Computed values

Task: estimate the DFT (PBEsol) result for Ba2Cu3AgO4 (barium copper silver oxide) [C2/m, no. 12] (at 1.5 GPa).
Answer: lowest optical phonon at the zone centre (negative if imaginary) 23.12 cm⁻¹